amorphous InGaZnO4, Zn atom (bonded to 4 O; to 5 O without the defect; 2.50 Å from the defect) at an O vacancy holding one H (charge -1; as H on metal; the missing O was bonded to 2 In, 1 Ga and 1 Zn; nearest metals In at 1.6 Å, In at 2.0 Å, Zn at 2.2 Å, Ga at 3.3 Å and Ga at 3.4 Å) by LAK on r2SCAN geometries (remark: such values missed their lab check; a learned potential made the glass; metals trap two of the electrons, and in HSE06 such forms are almost never as stable as charge +1) → quadrupole coupling C_Q of ⁶⁷Zn 36.3 MHz
amorphous In-Zn oxide (In:Zn = 1:3), In atom (bonded to 5 O at 2.07 to 2.39 Å), defect-free, quenched sample 2 by r2SCAN meta-GGA (remark: such values missed their lab check, which had only other elements; a learned potential made the glass) → quadrupole coupling C_Q of ¹¹⁵In 302 MHz, field-gradient asymmetry η 0.21
amorphous SiO2 with 4.1 OH per nm², reaction [C4H7O2]* + Ru(tmm)(CO)3 → [C4H7O2]Ru(tmm)(CO)2* + CO (Ru(tmm)(CO)3 = tricarbonyl(trimethylenemethane)ruthenium) at a full inhibitor layer of butanoic acid (bound by nPrCOOH + OH* → C4H7O2* + H2O; 3.4 per nm²), less one molecule per cell,, 1.45 nm² cell by optB88-vdW//r2SCAN+rVV10 (remark: not checked against measurements; one patch of a glass that a learned potential made; the separated products may be too high; the slab has a lower form) → reaction energy (from the separated reactants to the separated products) 0.74 eV
the Al vacancy on Al-terminated D022 Al3Hf(001), top atoms shifted to the lowest form found in the cut's own cell by r2SCAN meta-GGA (remark: this method missed its lab check on pure metals' adatoms) → migration barrier 0.45 eV, activation energy of diffusion, formation plus migration (stoichiometric crystal at 300 °C) 0.64 eV
Si(001)-(2×1):H surface (termination intact outside the sites involved), band of the Si-Cl stretch of Cl bonded to Si (the lower in wavenumber of 2 such; 2 modes per cell) at the reacting site after the step SiH2Cl2(g) → SiH2Cl* + Cl* (at the two atoms of one dimer (bare Si and bare C)), computational cell 2.4 nm² in area by r2SCAN+rVV10 (remark: the product may have lower forms) → mean length of the stretching bonds 2.061 Å, Cartesian force constant between the bond's two atoms (along the bond) 14.2 eV/Å²
gaseous VO(NH2), name: amidooxovanadium by ωB97M-V//ωB97X-D3(BJ) (remark: spin-contaminated) → change in the cation's energy on relaxing from the neutral's geometry -0.59 eV
OH-terminated amorphous HfO2 (6.7 OH nm⁻²), reaction Hf(NMe2)4 → HfC8H24N4(H)* (in which the surface's O-H bond parts, with what it took from the surface in brackets; Hf(NMe2)4 = tetrakis(dimethylamido)hafnium) at a full inhibitor layer of (dimethylamino)trimethylsilane (bound by SiMe3(NMe2) + H* → SiC3H9* + C2H7N; 2.5 per nm²), 1.19 nm² of surface per supercell by ωB97M-V//r2SCAN+rVV10 (remark: not checked against measurements; a product has no bond to the surface, and might desorb; one patch of a glass that a learned potential made) → reaction energy (from the separated reactants to the adsorbed products) -0.91 eV
tantalum tetraiodide (TaI4) (space group P-1) by r2SCAN+rVV10//rev-vdW-DF2 (remark: not checked against measurements) → harmonic enthalpy of formation at 298 K (from solid Ta and I2 gas at 1 bar) -0.828 eV/atom
nickel monosilicide (NiSi) (space group Pnma), freestanding 0.67-nm-thick (010)-oriented thin film, 4 atomic layers thick, top surface covered by an ordered oxygen overlayer at 3.5 atoms nm⁻², T = 300 K, current ∥ [100] by PBEsol on rescaled r2SCAN geometries (remark: not checked against measurements) → ballistic conductance per width (Fermi level shifted by -0.2 eV) 3.15 G₀/nm, ballistic conductance per width (Fermi level shifted by -0.1 eV) 3.62 G₀/nm, ballistic conductance per width (Fermi level shifted by +0.1 eV) 3.45 G₀/nm, ballistic conductance per width (Fermi level shifted by +0.2 eV) 4.48 G₀/nm
reaction cyclo[C(CH2CH3)CHCH(O)CHCHCH]* → PhEt* + O* on Mo(111), PhEt: ethylbenzene by harmonic transition-state theory on rev-vdW-DF2 (remark: this method missed its lab check on barriers) → log10 of the forward rate constant in s⁻¹ (200 °C) 10.7, log10 of the forward rate constant in s⁻¹ (300 °C) 11.2, log10 of the forward rate constant in s⁻¹ (400 °C) 11.5, log10 of the backward rate constant in s⁻¹ (300 °C, per site at unit coverages) 0.3
hydroxyl-covered (0001) face of alpha-Al2O3 with 15.3 bridged OH groups/nm², band of the bend of OH bonded to two Al (the 3rd highest in wavenumber of 5 such; 4 modes per cell) at the reacting site after the step O-H* + MoCl5 → O-MoCl4* + HCl, computational cell 1.4 nm² in area by rev-vdW-DF2 (remark: not checked against measurements; the product may have lower forms) → infrared intensity (per cell, field normal to the surface) 70 km/mol
TiN(111), with a full layer of O in the places of the next N, and H on one O in three, surface O atom (bonded to 3 Ti, and to Si of the adsorbate; 0.1 Å above the adsorbate-free surface's top heavy atom) beside the adsorbed product of the step O-H* + SiMe3(NMe2) → O-SiMe3* + HNMe2, coverage 1.08 per nm² by PBEsol ΔSCF on r2SCAN+rVV10 geometries (remark: its lab check passed, but had no case like this; an idealized termination; the product may have lower forms) → core-level O 1s binding energy (from the Fermi level, calibrated to one measured line) 531.62 eV
anatase titanium dioxide, nickel interstitial defect (Ni_i) by r2SCAN with HSE06 band edges (remark: a lower state may be missing) → zero phonon line (electron capture at charge +3) 1.91 eV, relaxation energy (electron capture at charge +3) 0.73 eV, mean phonon energy (electron capture at charge +3) 69 meV, lower bound on the Huang Rhys factor (electron capture at charge +3) 10.6, classical barrier to nonradiative capture (electron capture at charge +3) 0.48 eV, emission width at 300 K (electron capture at charge +3) 0.56 eV
bare C54-phase TiSi2(001), reaction hexyne → C6H9* + H* (by C-H scission; hexyne = 3-hexyne), lateral cell area 1.57 nm², under 10 Pa of gas by transition-state theory on rev-vdW-DF2//r2SCAN+rVV10 (remark: this method missed its lab check on sticking probabilities; the slab has a lower form) → log10 of the reverse rate constant in s⁻¹ (250 °C) 10.1, log10 of the reaction probability per collision (250 °C) 0.0
adsorbed Au cluster of size n = 4 on an isolated MoS2 monolayer with a 1/16 fraction of S vacancies in its top S plane, minimum-energy configuration found, non-reacted with the surface by DFT (PBEsol) (remark: the same calculation in r2SCAN+rVV10 missed its lab check; each separated part has a vacancy of its own) → binding energy per atom against isolated adatoms (positive if bound) -0.48 eV, energy to detach one atom as an isolated adatom -0.59 eV, energy to split into adsorbed clusters of 2 and 2 atoms -0.42 eV
amorphous In-Ga-Zn oxide (In:Ga:Zn = 1:2:1), O atom (bonded to 1 In, 1 Ga and 1 Zn; 3.36 Å from the defect) at interstitial H (charge +1; as a hydroxyl; nearest metals In at 2.5 Å, Ga at 2.5 Å, In at 2.6 Å, Ga at 3.0 Å and Ga at 3.0 Å) by r2SCAN meta-GGA (remark: not checked against measurements; a learned potential made the glass; includes a lasting rearrangement of the glass; without the cell's charged background, about 0.2 eV higher per unit of positive charge; with the core hole its sign may differ) → initial-state O 1s binding-energy shift (relative to its element's mean in the defect-free film) -0.10 eV, initial-state O 1s binding-energy shift (relative to the same atom without the defect) 0.02 eV